Within transition-state theory on HSE06-D3(BJ)//r²SCAN+rVV10, the reaction SiH3(g) + Cl* → SiH3Cl(g) (abstraction by a radical) at a surface Si atom on Cl-covered Si(111) (1.15 nm² cell) (remark: r2SCAN+rVV10 missed its lab check on barriers; a barrierless path may exist) is found to have a common logarithm of the reaction rate in s⁻¹ per open site under 1 Torr of reactant gas at 400 °C of 3.6, a common logarithm of the reaction rate in s⁻¹ per open site under 1 Torr of reactant gas at 600 °C of 3.8, a common logarithm of the reaction rate in s⁻¹ per open site under 1 Torr of reactant gas at 800 °C of 4.0 and a common logarithm of the reaction rate in s⁻¹ per open site under 1 Torr of reactant gas at 1000 °C of 4.1.
The etch step (*Ge)2GeCl2 + HCl(g) → (*Ge)GeCl3 + *GeH (HCl breaking the Ge-Ge back bond; once the site has reacted with 1 HCl) on (2×1) Ge(100) with Cl on every dimer atom, one each (A = 1.28 nm² per surface cell) was studied in transition-state theory on RPBE//r²SCAN+rVV10 (remark: r2SCAN+rVV10 missed its lab check on barriers; includes the strain of a crowded layer), where its log10 of the gas-surface reaction rate per open site in s⁻¹ at 1 Torr and 25 °C, gas phase as the initial state equals -27.2, its log10 of the gas-surface reaction rate per open site in s⁻¹ at 1 Torr and 250 °C, gas phase as the initial state equals -14.3 and its log10 of the gas-surface reaction rate per open site in s⁻¹ at 1 Torr and 600 °C, gas phase as the initial state equals -7.4.
Within transition-state theory on r²SCAN+rVV10, the etch step (*O)3SiBr + H2O(g) → (*O)3Si(OH) + HBr(g) (H2O replacing Br) on hydroxylated α-cristobalite SiO2(101) (4.9 OH/nm², single silanols) (1.63 nm² slab model) (remark: this method missed its lab check on barriers; a higher saddle may lie on the way) is found to have a log10 of the elementary-step rate per free surface site in s⁻¹ from the gas at p = 1 Torr and T = 25 °C of -5.6, a log10 of the elementary-step rate per free surface site in s⁻¹ from the gas at p = 1 Torr and T = 250 °C of -2.7, a log10 of the elementary-step rate per free surface site in s⁻¹ from the gas at p = 1 Torr and T = 600 °C of -1.1, a log10 of the forward rate constant (s⁻¹) at 25 °C, starting from the adsorbed reactant of -5.2, a log10 of the forward rate constant (s⁻¹) at 250 °C, starting from the adsorbed reactant of 1.8 and a log10 of the forward rate constant (s⁻¹) at 600 °C, starting from the adsorbed reactant of 5.5.
The reaction Si2H6(g) + H* → SiH3* + SiH4(g) (exchange with a surface group; the molecule's Si atom gives one of its own H atoms to the leaving group, and takes the surface's) at a surface Si atom on hydrogen-terminated Si(001)-2×1 surface with one germanium atom just beneath the reaction site (lateral cell area of 2.36 nm²) was studied in transition-state theory on HSE06-D3(BJ)//r²SCAN+rVV10 (remark: not checked against measurements), where its common logarithm of the barrier-crossing frequency per free site, in s⁻¹, from the gas at 1 Torr and 400 °C equals -8.1, its common logarithm of the barrier-crossing frequency per free site, in s⁻¹, from the gas at 1 Torr and 600 °C equals -5.6, its common logarithm of the barrier-crossing frequency per free site, in s⁻¹, from the gas at 1 Torr and 800 °C equals -4.0, its common logarithm of the barrier-crossing frequency per free site, in s⁻¹, from the gas at 1 Torr and 1000 °C equals -2.9, its base-10 logarithm of the rate constant (s⁻¹) at 400 °C, with the adsorbed state as the initial state equals -1.1 and its base-10 logarithm of the rate constant (s⁻¹) at 600 °C, with the adsorbed state as the initial state equals 2.0.
The reaction N-H* + TiCl4 → N-TiCl3* + HCl (first ligand exchange) on TiN(111), with a full layer of NH in the places of the next N (lateral cell area of 0.93 nm²) was studied in transition-state theory on RPBE//r²SCAN+rVV10 (remark: r2SCAN+rVV10 missed its lab check on barriers; a higher saddle may lie on the way; a lower path may exist), where its common logarithm of the barrier-crossing frequency per free site, in s⁻¹, from the gas at 1 Torr and 200 °C equals -14.6, its common logarithm of the barrier-crossing frequency per free site, in s⁻¹, from the gas at 1 Torr and 300 °C equals -11.9, its common logarithm of the barrier-crossing frequency per free site, in s⁻¹, from the gas at 1 Torr and 400 °C equals -9.9, its base-10 logarithm of the rate constant (s⁻¹) at 100 °C, with the adsorbed state as the initial state equals -11.2, its base-10 logarithm of the rate constant (s⁻¹) at 200 °C, with the adsorbed state as the initial state equals -6.5 and its base-10 logarithm of the rate constant (s⁻¹) at 300 °C, with the adsorbed state as the initial state equals -3.5.
The reaction CH4(g) + H* → CH3* + H2(g) (exchange with a surface group; the two bonds swap partners) at a surface Si atom at a step's edge on vicinal 4H-SiC(000-1) surface with bilayer steps and H termination (lateral cell area of 2.62 nm²) was studied in transition-state theory on ωB97M-V//r²SCAN+rVV10 with a CCSD(T) cluster correction (remark: not checked against measurements), where its common logarithm of the barrier-crossing frequency per free site, in s⁻¹, from the gas at 1 Torr and 1100 °C equals -9.6, its common logarithm of the barrier-crossing frequency per free site, in s⁻¹, from the gas at 1 Torr and 1350 °C equals -7.5 and its common logarithm of the barrier-crossing frequency per free site, in s⁻¹, from the gas at 1 Torr and 1600 °C equals -5.8.
Within transition-state theory on RPBE//r²SCAN+rVV10, the reaction GeH4(g) → GeH3* + H* (dissociative adsorption; GeH3 goes to the P atom and H to the Ge atom) at the two atoms of one dimer (bare Ge and bare P) on clean Ge(001)-2×1 (2.56 nm² cell) (remark: r2SCAN+rVV10 missed its lab check on barriers) is found to have a common logarithm of the barrier-crossing frequency per free site, in s⁻¹, from the gas at 1 Torr and 300 °C of -3.0, a common logarithm of the barrier-crossing frequency per free site, in s⁻¹, from the gas at 1 Torr and 400 °C of -2.2 and a common logarithm of the barrier-crossing frequency per free site, in s⁻¹, from the gas at 1 Torr and 500 °C of -1.5.
Within transition-state theory on rev-vdW-DF2//r²SCAN+rVV10, the reaction SiH2Cl2(g) → SiH2Cl* + Cl* (dissociative adsorption) at the two atoms of one dimer (bare Ge and bare Ge) on pseudomorphic Si0.75Ge0.25(001)-2×1 on the Si lattice (−1.0% strain), with co-adsorbed H on sites surrounding the reaction site (lateral cell area of 2.36 nm²) (remark: r2SCAN+rVV10 missed its lab check on barriers; one random arrangement of the alloy) is found to have a common logarithm of the barrier-crossing frequency per free site, in s⁻¹, from the gas at 1 Torr and 400 °C of 0.4, a common logarithm of the barrier-crossing frequency per free site, in s⁻¹, from the gas at 1 Torr and 600 °C of 0.7, a common logarithm of the barrier-crossing frequency per free site, in s⁻¹, from the gas at 1 Torr and 800 °C of 0.9, a common logarithm of the barrier-crossing frequency per free site, in s⁻¹, from the gas at 1 Torr and 1000 °C of 1.1, a base-10 logarithm of the rate constant (s⁻¹) at 400 °C, with the adsorbed state as the initial state of 8.7 and a base-10 logarithm of the rate constant (s⁻¹) at 600 °C, with the adsorbed state as the initial state of 9.4.
Within transition-state theory on RPBE//r²SCAN+rVV10, the ligand transfer F* + NbCl5 → Cl* + NbFCl4, which hands Cl to the added Al atom (originally bonded to 5 F) on (01-12) face of α-AlF3 after addition of one AlF3 formula unit (A = 1.92 nm² per surface cell) (remark: r2SCAN+rVV10 missed its lab check on barriers; a higher saddle may lie on the way; a lower path may exist; the barrier may be largely the molecule's release from another site; the products lie above the transition state) is found to have a log10 of the gas-surface reaction rate per open site in s⁻¹ at 1 Torr and 350 °C, gas phase as the initial state of -4.7, a base-10 logarithm of the forward rate constant in s⁻¹ at 150 °C, with the adsorbed state as the initial state of 4.0, a base-10 logarithm of the forward rate constant in s⁻¹ at 250 °C, with the adsorbed state as the initial state of 5.7 and a base-10 logarithm of the forward rate constant in s⁻¹ at 350 °C, with the adsorbed state as the initial state of 6.8.
Within transition-state theory on HSE06-D3(BJ)//r²SCAN+rVV10, the reaction InCH3(g) + NH2* → NH(InH(CH3))* (insertion in a surface bond) at a surface Ga atom on otherwise hydrogen-covered GaN(0001) surface (3/4 ML H, with an H-terminated Ga neighbour, 1.05 nm² supercell) (remark: not checked against measurements; the surface rearranged as it relaxed) is found to have a common logarithm of the barrier-crossing frequency per free site, in s⁻¹, from the gas at 1 Torr and 1100 °C of 1.5, a base-10 logarithm of the rate constant (s⁻¹) at 700 °C, with the adsorbed state as the initial state of -2.2, a base-10 logarithm of the rate constant (s⁻¹) at 900 °C, with the adsorbed state as the initial state of 0.5 and a base-10 logarithm of the rate constant (s⁻¹) at 1100 °C, with the adsorbed state as the initial state of 2.4.
Within transition-state theory on ωB97M-V//r²SCAN+rVV10, the ligand transfer F* + HI → I* + HF, which hands I to a top In atom (originally bonded to 3 O and 3 F) on fluorinated bixbyite In2O3(111), with 3.4 F per nm² (1.78 nm² cell) (remark: r2SCAN+rVV10 missed its lab check on barriers) is found to have a log10 of the gas-surface reaction rate per open site in s⁻¹ at 1 Torr and 150 °C, gas phase as the initial state of -2.7, a log10 of the gas-surface reaction rate per open site in s⁻¹ at 1 Torr and 250 °C, gas phase as the initial state of -1.7, a log10 of the gas-surface reaction rate per open site in s⁻¹ at 1 Torr and 350 °C, gas phase as the initial state of -1.0, a base-10 logarithm of the forward rate constant in s⁻¹ at 150 °C, with the adsorbed state as the initial state of 4.1, a base-10 logarithm of the forward rate constant in s⁻¹ at 250 °C, with the adsorbed state as the initial state of 5.6 and a base-10 logarithm of the forward rate constant in s⁻¹ at 350 °C, with the adsorbed state as the initial state of 6.6.
Within transition-state theory on rev-vdW-DF2//r²SCAN+rVV10, the etch step (*N)2(*NH)SiF + HF(g) → (*N)2SiF2···*NH2 (HF adding across the Si-N back bond (to *NH), with a neighbouring group of the surface as the proton's relay) on (0001) face of beta-Si3N4 carrying 6.0 OH and 6.0 NH groups per square nanometer (1.50 nm² slab model) (remark: r2SCAN+rVV10 missed its lab check on barriers; the surface is metastable, as it has a lower form) is found to have a log10 of the elementary-step rate per free surface site in s⁻¹ from the gas at p = 1 Torr and T = 25 °C of -9.5, a log10 of the elementary-step rate per free surface site in s⁻¹ from the gas at p = 1 Torr and T = 250 °C of -4.6, a log10 of the elementary-step rate per free surface site in s⁻¹ from the gas at p = 1 Torr and T = 600 °C of -2.0, a log10 of the forward rate constant (s⁻¹) at 25 °C, starting from the adsorbed reactant of -7.4, a log10 of the forward rate constant (s⁻¹) at 250 °C, starting from the adsorbed reactant of 0.9 and a log10 of the forward rate constant (s⁻¹) at 600 °C, starting from the adsorbed reactant of 5.3.